* K3Zn2F7 (space group I4/mmm), In dopant on a Zn site: r2SCAN with HSE06 band edges E_ZPL (hole capture, initial charge -1) 4.69 eV, lattice relaxation energy for hole capture by the -1 charge state 2.32 eV, PL peak position for radiative hole capture by the -1 charge state 2.37 eV, emission FWHM at 300 K for hole capture in charge state -1 0.87 eV